DFT results

We ran r2SCAN on Tl2Zn4NbTa (P4/mmm) (biaxial ε∥ = -0.5%, (110) plane) and found that its calculated Eg is 0.00 eV.

When SiGe4C3 (I-42m) (biaxial ε∥ = +1.5%, (100) plane) is calculated with HSE06, the calculated Eg is 0.99 eV.

We ran PBE0 on Sr3BaO3 (Imm2) (biaxial ε∥ = +1%, (001) plane) and found that its calculated Eg is 1.18 eV.

When Cu5Zn4Pb (P4/mmm) is calculated with PBEsol, the calculated Eg is 0.00 eV.

When Li2BaSi (P63/mmc) is calculated with PBEsol, the calculated Eg is 0.00 eV.

When Al4In2N3As3 (P3m1) is calculated with HSE06, the calculated Eg is 0.00 eV.

We ran OFR2 on Co4TaSc3 (P4/mmm) (biaxial ε∥ = -1%, (001) plane) and found that its calculated Eg is 0.00 eV.

We ran DD-PBE0 on C6Cl2N2S4 (P21/c) ((001)-plane biaxial strain: +2.4%, cell clamped out of plane) and found that its calculated Eg is 2.18 eV.